r2SCAN gives cubic Hf$_{4}$Ni$_{7}$Ge$_{6}$ (Im-3m, #229) ((001) in-plane biaxial strain of +4.5%) a density of states N(E) averaged over approximately E$_{F}$ ± 0.4 eV of 0.667 states/eV per atom, a strain energy of 38.14 meV/atom and a mean in-plane normal stress in the tension-positive convention of 9.318 GPa.
r2SCAN predicts that monoclinic HfZr$_{2}$TaSe$_{8}$ (P2/m, #10) has a density of states N(E) averaged over approximately E$_{F}$ ± 0.4 eV of 0.245 states/eV per atom.
PBE predicts that InAl2BN4 (Pm) has an effective mass of electrons of 0.28 m0.
PBE gives cubic Li$_{7}$Ni$_{9}$Sb$_{8}$ (Fm-3m, #225) a largest on-site spin moment of 0.000 μ_B.
r2SCAN gives monoclinic MgCdZn$_{4}$O$_{6}$ (Cm, #8) (+5.4% shear, axes [001] and [010]) a calculated E$_{g}$ of 1.21 eV.
PBEsol gives orthorhombic WRuO$_{4}$ (Cmmm, #65) ((010) in-plane biaxial strain of +1%) a unit cell dimension a of 6.825 Å, a b lattice parameter of 6.804 Å, a lattice constant c of 2.807 Å, a density ρ of 8.891 g cm⁻³, an average nearest-neighbor distance of 1.964 Å and a shortest Ru–X distance (X in the first shell) of 1.989 Å.
PET-MAD-S 1.6 (machine-learned potential) gives hexagonal Cr$_{4}$GaAlC$_{2}$ (P-6m2, #187) ((0001) in-plane biaxial strain of -0.5%) a strain energy of 0.770 meV/atom and a mean in-plane normal stress in the tension-positive convention of -2.281 GPa.
PBE predicts that CuAu-ordered AlGaAs2 (P-4m2) (remark: doubtful) has a total (electronic + ionic) dielectric constant of 14.1.
PBEsol predicts that orthorhombic CoNiCu$_{2}$ (Pmmm, #47) has a total magnetic moment per atom of 0.51 Bohr magnetons per atom.
MACE-MPA-0 (machine-learned potential) predicts that Zn3PAs (Pmm2) has a lowest Γ-point phonon frequency excluding acoustic modes (imaginary reported as negative) of 42.77 1/cm.
PBE predicts that monoclinic Na$_{6}$ZnSn$_{2}$ (C2/m, #12) has an E$_{f}$ of -0.16 eV per atom.
PBEsol gives α-Ga$_{4}$GeO$_{8}$ (C2/m, #12) ((010) in-plane biaxial strain of -1%) a d$_{max}$ from Ga to its first coordination shell of 2.057 Å and a strain along the (010) plane normal of 0.633 %.